Calculated properties

Within r2SCAN+rVV10, CdIn2GeAs4 (I-42m, no. 121) is found to have an average volume per atom of 26.5 Å³ per atom.